{"formula": "3rd TS for Mo-O cleavage with H2PO4⁻(aq) as the etching species and the MoO2(OH)-OMoO2OH cluster standing in for MoO3", "case": "3 further explicit waters, etchant at 1 mol/L, a path on which the metal first binds the new group; at this point: Mo-O breaks", "xc": "B3LYP-D4/C-PCM", "length of the Mo–O bond to the leaving group [Å]": 3.142, "abs(ν_imag) [cm-1]": 30}
{"formula": "intermediate of the gas-phase ligand exchange MoO2(acac)2 + SiH3N(CH3)2 → MoO2(N(CH3)2)(acac) + SiH3OC(CH3)(CHC(CH3)(O))", "case": "singlet, with both the old and the new bonds; acac: acetylacetonate", "xc": "ωB97X-V", "r(Mo–O) of the scissile bond [Å]": 2.32, "MBO of the Mo–O bond that breaks in the reaction": 0.29, "r(Si–N) of the scissile bond [Å]": 1.99, "MBO of the Si–N bond that breaks in the reaction": 0.57, "Mo-N internuclear distance for the bond formed in going from reactants to products [Å]": 2.14, "Mayer bond order of the new Mo–N bond made by the reaction": 0.67}